First-principles data

triclinic CsBi2Br7 (No. 2), Pb_Bi defect (site 2 of 2), site fraction 1/8 / DFT (r2SCAN) / substitution energy: 0.67 eV
orthorhombic ordered ScMnSi0.5Ge0.5 (No. 31) / hybrid DFT (HSE06) (remark: not the ground state) / calculated electronic band gap: 0.00 eV
tetragonal LaPdAuSn2 (No. 129) / DFT-PBEsol / volume: 22.8 Å3/atom
cubic V4AlS8 (No. 216), Br_S defect (4-fold site), site fraction 1/16 / r²SCAN+D3(BJ) / D(E) averaged from about 0.4 eV below to about 0.4 eV above EF: 0.257 states/eV per atom / spin polarisation of the electronic states near the Fermi level: 32.07 % / total magnetization of the cell: 11.02 μB / largest on-site spin moment: 1.699 μB
trigonal Sn4PtS10 (No. 164), neutral Vac_Sn defect (site 1 of 2), 45-atom supercell / HISS / calculated HOMO-LUMO gap: 0.923 eV
monoclinic TlIn2N3O6 (No. 5) / DD-RSH-CAM / calculated electronic band gap: 2.70 eV
tetragonal SrNi4Sn2(101) surface (No. 140), 13.7 Å thick film / hybrid DFT (HSE06) / calculated electronic band gap: 0.00 eV
rhombohedral ordered Ba0.5Sr0.5Se0.5Te0.5(11-20) surface (No. 160), 4.6 Å thick film / DFT (r2SCAN) / calculated minimum vertical band gap: 2.883 eV
rhombohedral GeBi2Se4 (No. 166), neutral Se_Bi defect, +0.8% biaxial epitaxial strain on (0001) (ordered-phase indexing), 28-atom simulation cell / BLYP / D(E) averaged from about 0.4 eV below to about 0.4 eV above EF: 0.429 states/eV per atom
hexagonal VWRh6 (No. 187), Nb_V defect, site fraction 1/6 / GAM / D(E) averaged from about 0.4 eV below to about 0.4 eV above EF: 0.757 states/eV per atom
monoclinic Ni2AlP (No. 14) / DFT-PBEsol / E_f: -0.62 eV/atom
tetragonal MnRhAsO (No. 129) / PBEsol+DMFT / largest long-lived d-shell local moment in the paramagnetic state: 4.661 μB / largest instantaneous d-shell magnetic moment: 4.695 μB
rhombohedral Ti3Hf2C2N3 (No. 166) / r²SCAN+SOC / D(E) averaged from about 0.4 eV below to about 0.4 eV above EF: 0.313 states/eV per atom
trigonal ordered Mg0.5Cd0.5S0.5Se0.5 (No. 156), In_Mg defect (next to 4 Se), site fraction 1/8 / hybrid DFT (HSE06) / calculated max. energy gap near EF: 2.149 eV / calculated HOMO-LUMO gap: 0.000 eV
orthorhombic Sr4Ag(110) surface (No. 43), 10.4 Å thick film / DFT-PBEsol / surface energy σ: 0.42 J m-2
tetragonal Y2CrAgC (No. 123), neutral Vac_Cr defect, 30-atom host supercell, chemical potentials taken from the elemental phases / DFT (r2SCAN) / formation energy: 2.67 eV
Ti2Ru3Ni2Al3 (P4mm) / DFT (r2SCAN) / a-axis length: 3.026 Å / c-axis lattice parameter: 14.49 Å / ρ_calc: 7.474 g cm⁻³ / nearest-neighbor distance averaged over all atoms: 2.564 Å / minimum nearest-neighbour distance: 2.533 Å
tetragonal Y2Pd2Au(100) surface (No. 127), 3.7 Å thick film / DFT (LDA) / E_vac − EF: 4.03 eV
Ta3Al2C (P4132), (001) surface, 3.5 Å film / DFT (r2SCAN) / calculated electronic band gap: 0.00 eV
InGa4P2Sb3 (R3m), (11-20) surface, 4.2 Å film / DFT-PBEsol / E_vac − E_CBM: 3.81 eV
hexagonal ThNiAl(10-10) surface (No. 189), 18.0 Å thick film / hybrid DFT (HSE06) / calculated electronic band gap: 0.00 eV
trigonal BaOsFeO6(11-20) surface (No. 149), 10.2 Å thick film / DFT (r2SCAN) / E_vac − E_CBM: 4.96 eV
tetragonal indium phosphide(100) surface (No. 136), 17.9 Å thick film / hybrid DFT (HSE06) / calculated electronic band gap: 1.74 eV; vs experiment: InP (phase not stated): band gap = 1.35 eV (direct, unstrained)
Ge4SSe2Te, P substituting for Se (site 1 of 2) in a sheet, 1 in 8 / DFT-PBEsol (remark: doubtful) / total magnetization of the cell: 0.386 μB / largest on-site spin moment: 0.034 μB
orthorhombic Hg3SeTe2(010) surface (No. 44), 13.6 Å thick film / vdW-DF2 / ionization energy: 5.18 eV
K2Ca2PAs (P4mm), neutral H interstitial, 24-atom cell / DFT (LDA) / total magnetization of the cell: 1 μB / largest on-site spin moment: 0.290 μB
tetragonal Au4Cu4Ge (No. 139), Ga_Au defect, site fraction 1/12 / DFT (r2SCAN) / D(E) averaged from about 0.4 eV below to about 0.4 eV above EF: 0.302 states/eV per atom
monoclinic RbVOBr4 (No. 5), neutral Va_O defect, 28-atom supercell / rVV10 (remark: doubtful: differences from other cells or methods may come from unequal k-meshes, smearings or other settings) / largest on-site spin moment: 0.786 μB
trigonal RaCd2Sb2(10-11) surface (No. 164), 11.1 Å thick film / DFT-PBEsol / ionization energy: 3.73 eV
SnGe2SeTe2 (Cm), (010) surface, 4.2 Å film / hybrid DFT (HSE06) / E_vac − E_CBM: 3.71 eV
orthorhombic Ba6Au2Al (No. 69), neutral Vac_Ba defect (9-fold site), 27-atom host supercell, chemical potentials taken from the elemental phases / DFT-PBEsol / formation energy: 1.06 eV
tetragonal SrPd2Au4(100) surface (No. 139), 7.0 Å thick film / hybrid DFT (HSE06) (remark: doubtful: it includes the strain energy of another functional's geometry) / surface energy σ: 0.90 J m-2